Calculated properties

Compound & Space group & System & Theory & Remark & Energy of formation [eV/atom] \\
\hline
Ga$_6$AlN$_7$ & C2/m & - & r2SCAN+rVV10 & - & -0.43 \\
ordered Hf$_{0.5}$Zr$_{0.5}$WMo & Imm2 & - & PET-MAD-S 1.6 (machine-learned potential) & - & -0.14 \\
Ti2Ru2CN & I-4m2 & - & DFT (PBEsol) & - & -0.46 \\
Li$_2$PdS$_2$ & Immm & - & DFT (PBE) & - & -0.89 \\
PbZn$_5$STe$_5$ & P3m1 & - & PET-MAD-S 1.6 (machine-learned potential) & - & -0.55 \\
ordered Ta$_{0.5}$Nb$_{0.5}$W & C2/m & C2/m atomic arrangement with 67% mixed pairs & PET-OMAD-S (machine-learned potential) & - & -0.04 \\
EuMnIn4 & Pmma & - & PBE+U & - & -0.14 \\
Sr$_2$ScBiO$_6$ & C2/c & - & SCAN & doubtful: it includes the strain energy of another functional's geometry & -2.69 \\
Mg$_3$S$_2$Se & P3m1 & - & PET-MAD-S 1.6+D3(BJ) (machine-learned potential) & - & -1.63 \\
K$_6$S$_2$HCl & C2 & - & PBE+D4 & doubtful: it includes the strain energy of another functional's geometry & -0.95 \\
BaSrHgP$_2$ & P3m1 & - & PET-OMAD-S (machine-learned potential) & - & -0.74 \\
ordered Cd$_{0.5}$Zn$_{0.5}$Se & P3m1 & - & DFT-LDA & - & -0.52 \\